Computed values

Sn2STe(010) slab [Pmc21, No. 26], 9.2 Å film | HISS | ionization energy 5.40 eV
In4GaP4As(100) slab [Imm2, No. 44], 8.2 Å film | r²SCAN+D3(BJ) | ionization energy 5.27 eV
In4GaAsSb4 [R3m], (11-20) surface, 9.0 Å film | HSE06 | ionization energy 4.98 eV
Pb4SnSe5(100) slab [C2/m, No. 12], 18.6 Å film | r²SCAN-L | ionization energy 4.32 eV
Cr2TeO6, (001) film, about 9 Å thick | PBEsol | ionization energy 6.39 eV
Sr2NbN3(001) slab [C2/c, No. 15], 18.7 Å film | TASK | ionization energy 3.74 eV
okayamalite (Ca2B2SiO7), (100)-oriented surface, 3.5 Å film | r²SCAN+D4 | ionization energy 6.19 eV
PbCN2 (lead carbodiimide) [Pnma, No. 62], sheet, 1 layer | HSE12s | ionization energy 5.03 eV
LaO2(010) slab [C2/m, No. 12], 6.1 Å film | MVS | ionization energy 3.50 eV
MgCu2SiSe4(100) slab [I-42m, No. 121], 14.2 Å film | HSE06 | ionization energy 6.48 eV
CsZnInP2(010) slab [C2/m, No. 12], 8.3 Å film | r²SCAN+D3(BJ)-ATM | ionization energy 3.80 eV
YFBr2 [P63/mmc, No. 194], sheet, 3 layers | r²SCAN+D3(BJ) | ionization energy 7.82 eV
BaCrO4 (barium chromate(VI)) [Cmcm, No. 63], (001)-oriented surface, 11.9 Å film | HSE06 | ionization energy 7.89 eV
BeZnSe2, (010) film, about 8 Å thick ({110} on the underlying cubic axes) | vdW-DF2 | ionization energy 5.74 eV
ScGaN2 [C2/m], (010) surface, 6.2 Å film | HSE06 (remark: doubtful: the cells may differ in a second way, such as a distortion that only some of them made, so their differences needn't come from the stated change) | ionization energy 4.64 eV
MgSnO3 (magnesium metastannate) [R3c, No. 161], (11-20)-oriented surface, 7.9 Å film | r²SCAN | ionization energy 7.04 eV
Na3Ba3AsSb2, (10-10) film, about 7 Å thick (on the ordered crystal's own axes), with Ca for the outermost Ba | HSE12 | ionization energy 3.90 eV
MoSTe [Imm2, No. 44], sheet, 2 layers | r²SCAN | ionization energy 5.12 eV
Al2O3 (aluminium oxide) [C2/c, No. 15], (110)-oriented surface, 9.3 Å film | optPBE-vdW | ionization energy 7.91 eV
orthorhombic antiperovskite Sr3SiO(001) slab, 3.5 Å film | PBEsol | ionization energy 2.48 eV
HgPbO3 [R-3], (11-20) surface, 5.8 Å film | HSE06 | ionization energy 7.81 eV
InAl4N2P3 [R3m], (11-20) surface, 5.5 Å film | HSE12s+SOC | ionization energy 5.77 eV
Li5NBr2 [Immm], (010) surface, 6.0 Å film | r²SCAN | ionization energy 4.33 eV
SnPtO4, sheet | LDA | ionization energy 7.73 eV
PbHfO3 (lead hafnium oxide) [R-3, No. 148], (11-20)-oriented surface, 8.5 Å film | vdW-DF2 | ionization energy 6.44 eV
Sr2CrN3(001) slab [P-1, No. 2], 18.1 Å film | PBEsol | ionization energy 3.36 eV
Ga4BNP4 [Cm], (010) surface, 3.6 Å film | r²SCAN+D3(BJ)-ATM | ionization energy 5.74 eV
BaTeO4 (barium tellurate) [P21/c, No. 14], (001)-oriented surface, 6.8 Å film | HSE06 | ionization energy 6.38 eV
InGa2Al3P6(100) slab [C2, No. 5], 11.7 Å film | PBEsol | ionization energy 5.61 eV
SrCuSF(100) slab [P4/nmm, No. 129], 9.7 Å film | HISS | ionization energy 4.79 eV
VSn2PtS8 [Cm, No. 8], sheet, 2 layers | r²SCAN+D3(BJ) | ionization energy 6.28 eV
SbSeO [C2], sheet, 1 layer | r²SCAN+D3(BJ) | ionization energy 5.04 eV